h-BN monolayer, free-standing, with a 21.8° tilt grain boundary of 5- and 7-membered rings with like-atom N-N bonds, and one Cr atom, at the site where it settles coming from above / r2SCAN+rVV10 (remark: this method missed its lab check) / height above the sheet's mid-plane 2.59 Å
Ce_Al at the 180° (101̄0) domain wall in wurtzite AlN, zigzag IDB*, defect charge +1 e, 1 defect/93 Å² of domain wall / r2SCAN on r2SCAN+rVV10 geometries (remark: not checked against measurements; uncorrected for its images' field, which can attract the wall) / binding energy to the wall (positive if they attract) 0.063 eV / size of its energy difference between the two domains 0.000 eV
L12 Pd₃Ti, DFT-r2SCAN optimised crystal structure / r2SCAN + Boltzmann transport with a constant relaxation time (remark: this method missed its lab check on Hall coefficients for a constant mean free path; the mean Hall coefficient's sign depends on the scattering that is assumed) / ordinary weak-field Hall coefficient at 295 K (negative if electron-like) 15.9 ×10⁻¹⁰ m³/C
InGaZnO₄ (amorphous, low density, 5.24 g/cm³), Ga atom (bonded to 4 O; 3.71 Å from the defect) at an O vacancy holding one H (charge -1; as H on metal; the missing O was bonded to 2 Ga and 1 Zn; nearest metals Zn at 1.5 Å, Ga at 1.7 Å, Ga at 2.1 Å, In at 3.3 Å and In at 3.8 Å) / r²SCAN (remark: not checked against measurements; a learned potential made the glass; metals trap two of the electrons, and in HSE06 such forms are almost never as stable as charge +1; without the cell's charged background, about 0.2 eV higher per unit of positive charge; with the core hole its sign may differ) / initial-state Ga 1s binding-energy shift (relative to its element's mean in the defect-free film) -0.14 eV / initial-state Ga 1s binding-energy shift (relative to the same atom without the defect) -0.19 eV
adsorbed BC on Si-terminated NbSi₂(101̄2) / rev-vdW-DF2 (remark: this method missed its lab check) / formation energy (against BH3(g), CH4(g) and H2(g)) 0.18 eV
adsorbed cyclo[CH(CH₂CH₃)CH₂CH₂CH₂CH₂] on the Si-terminated IrSi(011) surface (axes b < a < c) / detailed balance with unit sticking on r2SCAN+rVV10//rev-vdW-DF2 (remark: the same calculation in rev-vdW-DF2 missed its lab check on binding energies) / log10 of the desorption rate constant in s⁻¹ (200 °C) 9.1 / log10 of the desorption rate constant in s⁻¹ (300 °C) 10.4 / log10 of the desorption rate constant in s⁻¹ (400 °C) 11.3
hydroxylated α-Al2O3(0001), with 15.3 bridging OH per nm², band of the Hf-O stretch of O bonded to two Al and Hf (mixed with the skeletal bend at Al bonded to six O; Al-O stretch of O bonded to two Al and Hf; one mode per cell) at the reacting site before the step O-HfCl3* + H2O → O-HfCl2(OH)* + HCl (earlier: HfCl4 binds at O-H and loses Cl as HCl), 1.4 nm² cell / rev-vdW-DF2 / mean length of the stretching bonds 1.990 Å
non-crystalline GaF₃, reaction Ga* + 3 F* + 3 CH4(g) → Ga vacancy + Ga(CH3)3(g) + 3 HF(g) at a top Ga atom (originally bonded to 5 F), 1.39 nm² slab cell / rev-vdW-DF2//r2SCAN+rVV10 (remark: r2SCAN+rVV10 missed its lab check on which materials etch; one site of one small amorphous model) / overall reaction energy per atom removed 5.30 eV
(2×1)-reconstructed Si₀.₅Ge₀.₅(100) with each dimer atom capped by a single H, C atom (in CH3; bonded to 3 H, and to Si of the surface) of reacted CH2 (turned into CH3 (with H from the slab, on Si)), coverage = 0.82/nm2 / r2SCAN ΔSCF on r2SCAN+rVV10 geometries (remark: not checked against measurements; one random arrangement of the alloy; other products may be lower) / core-level C 1s binding-energy shift (relative to C bonded to 4 H in gaseous CH4) -2.08 eV / initial-state part of the C 1s shift (relative to C bonded to 4 H in gaseous CH4) 0.71 eV / final-state (screening) part of the C 1s shift (relative to C bonded to 4 H in gaseous CH4) -2.79 eV
a free-standing (100) film of 6 cation layers cut from polar orthorhombic (Pca21) HfO2, polar axis c, with 3 H2O taken up on each face per 25 Å² cell / r2SCAN+rVV10 (remark: not checked against measurements) / polar displacement in the film's middle as a share of the bulk's (along the bulk's direction) 100 % / polar displacement of the cations relative to the anions in the film's middle (in-plane magnitude) 0.288 Å / polar displacement of the cations relative to the anions in the film's middle (out-of-plane magnitude) 0.000 Å
clean (0001) surface of ruthenium, reaction HfCp(NMe2)3 → C11H22HfN3* + H* (by C-H scission; HfCp(NMe2)3 = (cyclopentadienyl)tris(dimethylamido)hafnium) at a full inhibitor layer of trichloro(propyl)silane (bound by Si(nPr)Cl3 → SiC3H7Cl* + 2 Cl*; 1.3 per nm²), less one molecule per cell,, 1.57 nm² slab cell, gas phase at 10 Pa / transition-state theory on optB88-vdW//r2SCAN+rVV10 (remark: not checked against measurements; the inhibitors move aside, over an unknown barrier; with estimated vibrations) / log10 of the net rate per site in s⁻¹, ignoring competing reactions (150 °C) 4.1 / log10 of the net rate per site in s⁻¹, ignoring competing reactions (250 °C) 4.1 / log10 of the net rate per site in s⁻¹, ignoring competing reactions (350 °C) 4.0
a-In–Ga–Zn–O with cation ratio In:Ga:Zn = 2:2:1, O atom (bonded to 2 Ga and 1 Zn; 3.09 Å from the defect) at interstitial H (charge -1; as a hydroxyl; nearest metals Ga at 2.3 Å, Ga at 2.8 Å, In at 2.9 Å, Zn at 2.9 Å and In at 3.3 Å) / HSE06 on r2SCAN geometries (remark: such values missed their lab check; a learned potential made the glass; metals trap two of the electrons, and in HSE06 such forms are almost never as stable as charge +1; includes a lasting rearrangement of the glass) / quadrupole coupling C_Q of ¹⁷O 5.26 MHz
scandium monosilicide in Cmcm, native scandium interstitial (Scᵢ) / r2SCAN + transition-state theory with r2SCAN vibrations (remark: this method missed its lab check on diffusion in compounds; uses lower magnetic states in which it wasn't relaxed) / log10 of the defect's own diffusion coefficient in cm²/s at 300 °C (along a) -9.0
a-Ga-Zn-O (cation ratio Ga:Zn = 2:1), O atom (bonded to 2 Ga and 1 Zn; 3.20 Å from the defect) at an O vacancy holding two H (charge +2; as one H on metal and a hydroxyl; the missing O was bonded to 3 Ga; nearest metals Ga at 1.6 Å, Ga at 2.0 Å, Ga at 2.7 Å, Ga at 3.4 Å and Ga at 3.4 Å) / r²SCAN (remark: not checked against measurements; a learned potential made the glass; includes a lasting rearrangement of the glass; without the cell's charged background, about 0.2 eV higher per unit of positive charge; with the core hole its sign may differ) / initial-state O 1s binding-energy shift (relative to its element's mean in the defect-free film) 0.22 eV / initial-state O 1s binding-energy shift (relative to the same atom without the defect) -0.15 eV
gas-phase dissociative electron attachment e⁻ + SeH(NEtMe) → SeH + NEtMe⁻ / PBE0-D3(BJ)//ωB97X-D3(BJ) (remark: not checked against measurements) / thermochemical threshold energy at 0 K 1.44 eV
wurtzite GaN alloyed with Mg and Ta at 33.3% and 16.7% of the cation sites, respectively, unstressed single-domain crystal, disorder represented by a single Ga₂₄Mg₁₆Ta₈N₄₈ quasirandom cell / DFT-LDA (remark: not checked against measurements) / piezoelectric constant e33 1.99 C/m² / piezoelectric constant e31 -0.47 C/m² / piezoelectric constant e15 -0.24 C/m² / piezoelectric constant e31,f of a clamped film -1.56 C/m²
clean Cu(111) surface after uptake of 18.2 Cl atoms/nm², 0.66 nm² slab cell / r2SCAN+rVV10 (remark: a rebuilt layer, which a real surface needn't reach; from a provisional projection; r2SCAN+rVV10's magnetism here may be an artefact) / mean ICOHP of the intact back bonds to Cu before the modification (surface Cu bonded to 2 Cl of the added atoms) -0.83 eV / mean ICOHP of the intact back bonds to Cu after the modification (surface Cu bonded to 2 Cl of the added atoms) -0.79 eV
SiHOH on the (321) surface of molybdenum / RPBE//rev-vdW-DF2 (remark: the same calculation in rev-vdW-DF2 missed its lab check; some starts fell apart, so it may be short-lived) / formation energy (against H2O(g), SiH4(g) and H2(g)) -2.28 eV
clean Ge(001)-2×1, strained by +1.5% in its plane, reaction BH3(g) → BH2* + H* (dissociative adsorption) at the two atoms of one dimer (bare Ge and bare Ge), 2.64 nm² cell / RPBE//r2SCAN+rVV10 (remark: not checked against measurements) / adsorption energy before reaction (negative if bound) -0.90 eV
amorphous SiO₂ surface bearing 4.1 OH groups per nm², reaction [C2H5O]* + MoO2Cl2 → Cl* + [C2H5O]MoO2Cl at a full inhibitor layer of ethanol (bound by EtOH + OH* → C2H5O* + H2O; 3.4 per nm²), 1.45 nm² slab cell, gas phase at 10 Pa / transition-state theory on HSE06-D3(BJ)//r2SCAN+rVV10 (remark: not checked against measurements; an unconfirmed saddle; one patch of a glass that a learned potential made; the slab has a lower form; with estimated vibrations) / Arrhenius activation energy of the reaction from the adsorbed state (400 °C) 1.18 eV / log10 of the rate constant of the reaction from the adsorbed state in s⁻¹ (400 °C) 2.7 / log10 of the reverse rate constant in s⁻¹ (400 °C) 8.4 / log10 of the reaction probability per collision (400 °C) -9.5
*Al(CH₃)ClI → *AlClI + *CH₃ on the Al-terminated (110) facet of Al₃Ti / rev-vdW-DF2 (remark: this method missed its lab check) / activation barrier from the adsorbed reactant 0.33 eV / energy of the transition state relative to the gas-phase reactant -1.57 eV
a-In-Zn-O (cation ratio In:Zn = 5:1), In atom (bonded to 6 O at 2.14 to 2.32 Å), pristine, quenched model 2 / LAK on r2SCAN geometries (remark: such values missed their lab check, which had only other elements; a learned potential made the glass) / quadrupole coupling C_Q of ¹¹⁵In -121 MHz
the gas-phase reaction Zr(NHtBu)(OMe)3 → Zr(NH2)(OMe)3 + Me2C=CH2 / transition-state theory on PBE0-D3(BJ) (remark: not checked against measurements) / log10 of the high-pressure rate constant in s⁻¹ (200 °C) -17.7 / log10 of the high-pressure rate constant in s⁻¹ (300 °C) -12.2 / log10 of the high-pressure rate constant in s⁻¹ (400 °C) -8.3
beta-silicon nitride in P6₃/m, magnesium atom occupying a silicon lattice site (Mg_{Si}), charge state -2 / GGA-PBEsol (remark: its small supercell probably lowers the symmetry) / on-site force constant of Mg (softest direction) 14.7 eV/Å² / on-site force constant of Mg (intermediate direction) 17.4 eV/Å² / on-site force constant of Mg (stiffest direction) 20.3 eV/Å²
gaseous MoOCl⁺, cation of: chlorooxomolybdenum / ωB97M-V//ωB97X-D3(BJ) / ground-state spin multiplicity 3
amorphous Ga-Zn oxide (Ga:Zn = 1:2), Zn atom (neighbours O at 1.94, 1.95 and 2.01 Å; nearest metal Zn at 2.90 Å; 3.78 Å from the defect) at an O vacancy holding one H (charge 0; as H on metal; the missing O was bonded to 1 Ga and 3 Zn; nearest metals Zn at 1.7 Å, Zn at 1.9 Å, Zn at 2.3 Å, Ga at 2.7 Å and Zn at 3.3 Å) / r²SCAN (remark: a learned potential made the glass; this form is never the stable one in HSE06) / net s spin on the atom (in its PAW sphere) 0.027 electrons / net p spin on the atom (in its PAW sphere) 0.027 electrons / net d spin on the atom (in its PAW sphere) 0.007 electrons
silicon carbide in P6₃mc, polytype 4H, shear plane (112̄2), shear direction [112̄3̄], other σ_ij = 0 / r²SCAN / true shear stress (at 21% shear strain) 44.0 GPa / true shear stress (at 24.5% shear strain) 50.4 GPa / true shear stress (at 28% shear strain) 55.5 GPa / true shear stress (at 29.8% shear strain) 57.1 GPa / true shear stress (at 31.5% shear strain) 58.1 GPa / true shear stress (at 33.2% shear strain) 57.2 GPa
V₈N in P4₂/mnm / r2SCAN+rVV10//rev-vdW-DF2 (remark: not checked against measurements) / harmonic free energy of formation at 200 °C (from solid V and N2 gas at 1 bar) -0.324 eV/atom / harmonic free energy of formation at 300 °C (from solid V and N2 gas at 1 bar) -0.308 eV/atom / harmonic free energy of formation at 400 °C (from solid V and N2 gas at 1 bar) -0.292 eV/atom
indium(III) phosphide in F4̄3m, sheared along [1̄1̄2] on (111), cell otherwise free to relax / r²SCAN / distance between the In-P neighbours that the load stretches most (at 17.5% shear strain) 2.591 Å / distance between the In-P neighbours that the load stretches most (at 21% shear strain) 2.609 Å / distance between the In-P neighbours that the load stretches most (at 24.5% shear strain) 2.633 Å / distance between the In-P neighbours that the load stretches most (at 28% shear strain) 2.662 Å
aqueous cleavage of the Si-O bond of Si(OH)3-OB(OH)3⁻ (a cluster model of borosilicate glass) by F⁻, with 3 extra explicit water molecules and 1 M etchant, via an associative route / LC-ωPBE-D3(BJ)/SMD//B3LYP-D4 (remark: this method missed its lab check; in ωB97M-V/SMD it lies below a neighboring minimum, so is no barrier from that side; continuum solvation is poor at so high a charge) / Gibbs energy of the second transition state relative to the separated reactants (H transfer, 25 °C) 78.2 kJ/mol
Si-N bond breaking by H2O (aqueous, Si3N4 cluster model Si(NH₂)(OH)₂-NHSiH₃), +3 explicit H2O, pure H2O, associative / LC-ωPBE-D3(BJ)/SMD//B3LYP-D4 (remark: this method missed its lab check; ωB97M-V's Si-N barriers are far below those from measured etch rates) / Gibbs energy barrier at 25 °C (largest rise from the reactants or any minimum reached first) 44.5 kJ/mol / log10 of the Eyring rate per bond in s⁻¹ (25 °C, in pure water) 5.0
HBr adsorbed on hydroxylated monoclinic ZrO2(-111), with 4.5 bridging OH per nm², coverage 0.75 per nm², intact / r2SCAN+rVV10 (remark: at best metastable, as a reacted form is lower in r2SCAN+rVV10) / net Bader charge on the adsorbate 0.03 e / vacuum level shift on adsorption -0.19 eV